Computed values

Within MS2, AlZr3C in Pm-3m is found to have a theoretical band gap of 0.00 eV.
BaSrMgIn in F-43m was studied in vdW-DF-cx (remark: doubtful: it includes the strain energy of another functional's geometry), where its energy of formation equals -0.36 eV/atom.